Calculated properties

Within Stillinger-Weber (force field), CdZn3STe3 (space group Pmm2, orthorhombic) is found to have an average volume per atom of 27 Å^3/atom. Within MACE-MPA-0 (machine-learned potential), Mn3Pt2Ni5 (space group Pmmm, orthorhombic) (remark: doubtful: it relaxed to a cell whose proportions differ from the given one's by over 8%) is found to have an average volume per atom of 13 Å^3/atom. Sr4In2Au6Sn3Ge5 (space group Fmm2, orthorhombic) was studied in PET-OMAD-S (machine-learned potential), where its average volume per atom equals 23 Å^3/atom. Within DFT (PBEsol), Hf2PdS6 (space group P-1, triclinic) is found to have an average volume per atom of 20 Å^3/atom. Ta2Cr3Fe (space group R-3m, rhombohedral) was studied in DFT (PBEsol), where its average volume per atom equals 13 Å^3/atom. Within LAK, Zr3Ir2PdAl3 (space group P-62m, hexagonal) is found to have an average volume per atom of 18 Å^3/atom. Pd3Sn4 (space group P-1, triclinic) was studied in DFT (r2SCAN), where its average volume per atom equals 21 Å^3/atom. Within hybrid DFT (HSE06), SrMgZnCuSi2 (space group C2/m, monoclinic) is found to have an average volume per atom of 19 Å^3/atom. Within DFT (PBEsol), RuPtNi2 (space group I-4m2) is found to have an average volume per atom of 12 Å^3/atom. In3GaAs2Sb2 (space group Amm2, orthorhombic) was studied in DFT (PBEsol), where its average volume per atom equals 30 Å^3/atom. Within PET-OMat-S (machine-learned potential), Mg7ZnSeTe7 (space group Pmm2) is found to have an average volume per atom of 33 Å^3/atom. Within DFT (PBEsol), Sc4Au2AgGa (space group R-3m, rhombohedral) is found to have an average volume per atom of 19 Å^3/atom. Hf2Ti2SnS10 (space group C2/m, monoclinic) was studied in rVV10, where its average volume per atom equals 22 Å^3/atom. Within SevenNet-0 (machine-learned potential), Ca2AuO2Cl (space group R-3m, rhombohedral) is found to have an average volume per atom of 20 Å^3/atom. Within DFT (PBEsol), KRb3Cu2Au2Cl4Br8 (space group P-4m2, tetragonal) is found to have an average volume per atom of 29 Å^3/atom. Pt3O4 (space group Pm-3n, cubic) was studied in SevenNet-0 (machine-learned potential), where its average volume per atom equals 13 Å^3/atom.